Computed values

Q: What does DFT (PBEsol) give for randomly placed interstitial O atoms in MoSi2 in I4/mmm (12.2 per 100 lattice sites) (remark: a cell changed shape, which a film might not allow; not fully relaxed)?
A: The density is 6.03 g cm⁻³ and the volumetric strain with respect to the ideal crystal with an equal number of sites (error bar of at least 0.5 percentage points) is 9.4 %.

Task: estimate the r²SCAN+rVV10 result for monoclinic ZrO$_2$, space group P21/c, doped with lutetium (6.25% of cation sites) and containing 1.56% compensating oxygen vacancies (clamped to the polar phase's (001) plane at 0% biaxial strain, in its own lowest orientation, one quasi-random Zr30Lu2O63 cell).
Answer: density 6.071 g cm⁻³ and effective polar-mode frequency 347 cm-1

Q: What does r²SCAN+rVV10 give for beryllium-doped wurtzite ZnO (8.33% of cation sites) ((0001) film at -1% biaxial strain, one quasi-random Zn44Be4O48 cell)?
A: The density is 5.741 g cm⁻³, the ω$_{eff}$,⊥ of the polar phonons (⊥ c) is 429 cm-1 and the c-axis effective polar phonon wavenumber is 414 cm-1.

Q: What does rev-vdW-DF2 give for solid W(C4H6)(CO)4 (C4H6 has SMILES C=CC=C) (molecular crystal, space group P-1, 2 formula units per primitive cell, hypothetical packing copied from the Cr analogue)?
A: The density is 2.541 g cm⁻³ and the lowest optical phonon frequency at q = 0 is 29 cm-1.